Calculated properties

BiSbTe₃ in No. 10, sheet, 2 ML by PBE+D3 (remark: doubtful: it includes the strain energy of another functional's geometry) -> cleaving energy 0.34 J m⁻²
Al₂GaInO₆ in No. 164, tin at the aluminum position (SnAl), 1 out of 8 by vdW-DF (remark: doubtful: it includes the strain energy of another functional's geometry) -> substitution energy E_sub 6.49 eV
TiVO4 in Pc, (010) surface, 4.6 Å film by PBE (remark: doubtful: so small a gap may close between the k-points) -> calculated energy band gap 0.02 eV
CaCuO2 in P4/mmm, Na substituting for Ca, 1 in 8 by PBEsol -> density of electronic states g(E) within roughly 0.4 eV on either side of the Fermi level 0.231 states/eV per atom
CoIn₂Na₃O₆ in No. 12, nitrogen at the oxygen position (NO) (6-fold site), x_N = 16.7% by PBEsol -> a 5.454 Å, b lattice parameter 9.463 Å, unit-cell parameter c 5.709 Å, mean shortest interatomic distance from the doping site 1.823 Å, relative change in volume per atom 1.413 %
Nb₂W₃ in No. 139, neutral missing tungsten atom (VW) (next to 4 Nb and 4 W), W-rich limit, 25-atom supercell by rev-vdW-DF2 (remark: doubtful: it includes the strain energy of another functional's geometry) -> E_f 3.73 eV
(11-20)-oriented gamma-CMo surface, d_slab = 4.3 Å by PBEsol -> density of electronic states g(E) within roughly 0.2 eV on either side of the Fermi level 0.712 states/eV per atom
CGe₅Si₆ in No. 8, phosphorus at the germanium position (PGe) (site 1 of 3), x_P = 6.67% by GFN1-xTB (tight binding) -> calculated largest energy gap near the Fermi level 0.262 eV, calculated gap between the highest occupied and lowest unoccupied levels 0.000 eV
Sr2CrO4Cl in Pbcm, Se substituting for Cl, 1 in 4 by PBEsol -> a 6.463 Å, b lattice parameter 7.447 Å, unit-cell parameter c 11.31 Å, average bond length at the dopant site (18 nearest neighbors) 3.483 Å, relative change in volume per atom -0.150 %
(11-20)-oriented CuPt-ordered AlAs₂Ga surface, d_slab = 10.2 Å by HSE06@PBE -> electron affinity 4.06 eV
zincblende CdTe, neutral cadmium antisite on the tellurium site (CdTe), periodic cell with 32 atoms by PBE (remark: doubtful: the moment doesn't fit the electron count, so bands are partly filled on this k-mesh) -> total spin magnetic moment of the cell 0.593 Bohr magnetons, maximum local spin moment 0.042 Bohr magnetons
CsCl-type AlRu, arsenic at the aluminum position (AsAl), 1 out of 16 by PBEsol -> density of electronic states g(E) within roughly 0.4 eV on either side of the Fermi level 0.667 states/eV per atom
In3TeSeS in Cm, sheet, 1 layer by r2SCAN+D4 -> calculated energy band gap 1.96 eV
(110)-oriented CsCl-type CoTi surface, d_slab = 8.4 Å by EAM (force field) -> γ_surf 1.70 J m⁻²
AgCuNiSn in No. 31 by PET-OMat-S (machine-learned potential) -> Hill-averaged shear modulus GH 20.50 GPa, Young's modulus (Voigt–Reuss–Hill average) 57.94 GPa, Voigt-Reuss-Hill Poisson ratio ν_VRH 0.413, longitudinal wave speed cL in a polycrystal 3.824 km s⁻¹, vt (polycrystal) 1.473 km s⁻¹, Debye temperature (elastic) 200.2 K
HInO₂ in No. 31, neutral fluorine interstitial (Fᵢ), periodic cell with 32 atoms by r2SCAN -> maximum displacement of a host atom from its unrelaxed position 0.496 Å
ScTaMnCo in P4mm, (110) surface, 4.3 Å film by SevenNet-0 (machine-learned potential) -> γ_surf 1.64 J m⁻²
PdSeTe in No. 156, iodine at the tellurium position (ITe), x_I = 16.7% by PBEsol -> density of electronic states g(E) within roughly 0.4 eV on either side of the Fermi level 0.462 states/eV per atom
B₃Re₇ in No. 186, neutral interstitial rhenium (Reᵢ), B-rich limit, 40-atom supercell by PBEsol -> E_f 8.00 eV
C₆SiSn₅ in No. 157 by SevenNet-l3i5 (machine-learned potential) -> cell volume per atom 15.1 A^3/atom
GaIn₃N₄ in No. 8, cadmium at the gallium position (CdGa), +1.2% biaxial strain in the (001) plane ({10-11} of the parent hexagonal lattice), 1 in 4 substituted by LDA -> calculated gap between the highest occupied and lowest unoccupied levels 0.000 eV
chalcopyrite CuGaSe₂ by r2SCAN -> calculated largest energy gap near the Fermi level 0.523 eV, calculated gap between the highest occupied and lowest unoccupied levels 0.523 eV; vs experiment: band gap 1.68 eV (chalcopyrite)
ferroelectric LiNbO₃ in No. 161 by PBEsol -> εs 38.4; vs experiment: static permittivity 28 (single crystal, along polar axis)
PtSnY in No. 216 by r2SCAN -> density of electronic states g(E) within roughly 0.4 eV on either side of the Fermi level 0.861 states/eV per atom